DFT results

## O₁₃P₄Pb₃ (space group #2)
r2SCAN results
bulk modulus: 59 GPa

## GaIrNiZr (space group #119)
r2SCAN results
bulk modulus: 192 GPa

## Ta3W4Cr (space group P4/mmm)
r2SCAN results
bulk modulus: 266 GPa

## B₄F₂O₆Sr (space group #2)
r2SCAN results
bulk modulus: 27 GPa

## Hf₆NZr₃ (space group #36)
r2SCAN results
bulk modulus: 117 GPa

## AgAlGeS₄ (space group #82)
r2SCAN results
bulk modulus: 40 GPa

## Ir₅Ti₄W (space group #123)
r2SCAN results
bulk modulus: 266 GPa

## BCoFe (space group #69)
r2SCAN results
bulk modulus: 264 GPa

## As₂AuNiSr₂ (space group #187)
r2SCAN results
bulk modulus: 68 GPa

## Fe2P-type Mn₂P
r2SCAN results
bulk modulus: 112 GPa

## Co₈Ga₃GeTi₄ (space group #166)
r2SCAN results
bulk modulus: 182 GPa

## Ca2Rh4Ga3Sn (space group P-4m2)
r2SCAN results
bulk modulus: 111 GPa